r²SCAN+D3(BJ) run on Nb4MoSSe9 (R3m) (remark: doubtful) finished: formation energy = -1.0 eV per atom
r²SCAN+rVV10 run on YFeF6 (C2/m), isolated sheet, 1 layer finished: ionization potential = 8.8 eV
OFR2 run on V12Cr2FeRu (I4/mmm) finished: calculated band gap = 0.0 eV
DFT-r2SCAN run on La2CoCuO6(11-20) surface (R-3), 10.9 Å film (remark: doubtful) finished: ionization potential = 5.5 eV
DFT-PBEsol run on CN (Pnnm), Ga substituting for C, 1 in 32 finished: substitution energy = 4.4 eV
DFT (LDA) run on SbS (P-3m1), Te_Sb center (site 2 of 3), 1 in 18 (remark: doubtful: it includes the strain energy of another functional's geometry) finished: substitution energy = 1.4 eV
PBEsol+DMFT run on ScNiF5 (C2/c), V_F^× center (3-fold site), 28-atom cell (remark: not the ground state) finished: largest lasting moment of a d shell in the paramagnet = 1.931 μB, largest instantaneous moment of a d shell = 1.949 μB
DFT-r2SCAN run on Sn2GeSi2 (P1), neutral Ge vacancy (next to 1 Si and 3 Sn), 30-atom cell, from the pure elements (remark: doubtful) finished: formation energy = 2.3 eV
DFT-HSE06 run on TaW5 (C2/m) (remark: doubtful: it includes the strain energy of another functional's geometry) finished: formation energy = -0.1 eV per atom
DFT-r2SCAN run on MnCo4Ga5(110) surface (P4/mmm), 4.0 Å film finished: density of states within about 0.2 eV of the Fermi level = 0.402 states/eV per atom, spin polarisation near the Fermi level = -20.17 %, largest spin moment on one atom = 4.196 μB
HSE06+D3 run on CuTeSeCl (P21/c), sheet, 3 layers finished: calculated smallest direct gap = 2.045 eV
DFT-r2SCAN run on Zn3GeSb4 (I-42m), C_i^× center, 32-atom cell finished: largest shift of a host atom = 1.911 Å